Calculated properties

## huntite-type cerium scandium borate
r²SCAN+U and HSE06 results
ε∞: 3.31
ionic permittivity: 12.0
real part of the refractive index: 1.82
birefringence δ: 0.081
normal-incidence reflectivity from ε∞: 0.084
electronic dipole polarizability: 23.0 Å³ per formula unit

## strontium hydrogen selenite (Sr(HSeO₃)₂) (#2)
HSE06 results
ε∞: 2.86
real part of the refractive index: 1.69
birefringence δ: 0.123
normal-incidence reflectivity from ε∞: 0.066
electronic dipole polarizability: 13.5 Å³ per formula unit

## Ba2BiFeO5 (Cmc21)
HSE06 results
ε∞: 4.29
real part of the refractive index: 2.07
birefringence δ: 0.146
normal-incidence reflectivity from ε∞: 0.122
electronic dipole polarizability: 19.6 Å³ per formula unit

## NiPdO₃ (#148)
r²SCAN+U and HSE06 results
ε∞: 7.89
ionic permittivity: 3.24
real part of the refractive index: 2.81
birefringence δ: 0.197
normal-incidence reflectivity from ε∞: 0.225
electronic dipole polarizability: 8.57 Å³ per formula unit